Computed values

With r2SCAN+rVV10, we obtain for substitutional C on a Si site at the C54 TiSi2(001)/bilayer graphene coincidence interface (substituting for Si 1.5 Å from the interface plane, one solute atom per 0.59 nm², matched at 1:4 surface cells, rotated by 0.1°, graphene strained by -2.8% and -3.4%, with a the shortest axis and c the longest) (remark: not checked against measurements; an idealized interface, with no sites tried inside the graphene; the solute relaxes over 1 Å off that site) a segregation energy from its most stable form, off the lattice sites beside an empty Si site, in bulk TiSi2 (negative if bound) of -1.32 eV.

With r²SCAN, we obtain for C replacing Si at the Ru(0001)/C54 TiSi2(001) coincidence interface (substituting on the most open Si site, one solute atom per 0.79 nm², matched at 1:3 surface cells, rotated by 29.9°, Ru strained by 2% and 1.4%, with a the shortest axis and c the longest) (remark: not checked against measurements; an idealized interface, with no sites tried inside the Ru) a segregation energy from its most stable form, off the lattice sites beside an empty Si site, in bulk TiSi2 (negative if bound) of -0.38 eV.